Calculated properties

beta-Si3N4 in P63/m, interstitial H, charge 0, spin 1/2, about C3h symmetry, nucleus: Si with 4 N at 1.73 to 1.74 Å, 3.96 Å from the atom with the most spin, mean of 6 alike
functional: PBEsol on HSE06 geometries
remark: this charge is never the stable one; the isotropic part lacks core polarization
isotropic hyperfine constant a(²⁹Si): 0.39 MHz
b(²⁹Si) (A∥ = a + 2b): -0.21 MHz